We ran HSE on a complex of Si at the Hf position and S at the O position in m-hafnium dioxide (charge -1, spin 1/2, on the O site with 4 Hf at a mean 2.20 Å, about C1 symmetry, nucleus: Hf with 6 O at 2.03 to 2.21 Å and 1 S at 2.50 Å, 4.33 Å from the atom with the most spin) (remark: this charge is never the stable one; the isotropic part lacks core polarization) and found that its isotropic ¹⁷⁷Hf hyperfine coupling a is 43.8 MHz and its axial ¹⁷⁷Hf hyperfine coupling b (A∥ = a + 2b) is 4.68 MHz.